Simulation summary

With r2SCAN, we obtain for interstitial H at the coincidence interface of tetragonal MoSi2(110) with N-terminated TiN(111) (one solute atom per 0.71 nm², matched at 4:9 surface cells, rotated by 0.1°, TiN strained by 0.9% and 0.6%) (remark: this method missed its lab check; an idealized interface, with no sites tried inside the TiN; the fracture surfaces are metastable) a Rice-Wang strengthening energy per solute atom (positive = strengthening, negative = embrittling), solute remaining on the MoSi2 surface of -0.72 eV and a change in work of separation per unit area, solute on the MoSi2 fracture surface of -0.16 J/m².
Calculations on the reaction Ge2H5* → GeH* + GeH4(g) (elimination from an adsorbed fragment; the group's GeH3 leaves with one of its own H atoms) at two bonded surface atoms (Si-Ge2H5 and Si-H) on otherwise H-covered Si(110) (1.25 nm² cell) with ωB97M-V//r2SCAN+rVV10 with a CCSD(T) cluster correction (remark: not checked against measurements) yield a reaction energy including product desorption of 1.83 eV, a reaction energy to the adsorbed products, before desorption of 1.45 eV and an energy of desorption of the gaseous product of 0.39 eV.
With ωB97M-V/SMD//B3LYP-D4 with no outer waters, we obtain for In(C2H3O2)(OH)(H2O)4⁺ (aq) (octahedral, singlet, ligand bound by 1 carboxyl O; ligand, in any protonation state: acetate) a Wiberg bond order of the In–O(carboxyl) bond of 0.39, a WBO(In–OH) of 0.60, a smallest In–O(water) Wiberg bond index (WBI) of 0.27 and a maximum indium–water bond order (Wiberg) of 0.31.
With rev-vdW-DF2//r2SCAN+rVV10, we obtain for the reaction N-AlMe2* + NH3 → N-AlMe(NH2)* + CH4 (co-reactant's ligand exchange; following N-H* + AlMe3 → N-AlMe2* + CH4; the grafted Al is bonded to one N and two NH2 of the surface) on β-Si3N4(0001) bearing 6.0 NH2 groups and 6.0 NH groups per nm² (1.50 nm² supercell) (remark: not checked against measurements) an energy of adsorption before reaction, with negative values for bound states of -0.37 eV, an E(separated products) − E(separated reactants) of -0.86 eV, an overall reaction energy at the best site found, separated reactants to separated products of -1.23 eV, a reaction energy to the adsorbed product state, referenced to the separated reactants, before desorption of -1.00 eV and an energy of desorption of the gaseous product of 0.13 eV.